crystal; space group; theory; remark; ΔHf [eV atom⁻¹]
trigonal S5 Te1 V2 Zr1; P3m1; SOGGA; doubtful: it includes the strain energy of another functional's geometry; -0.9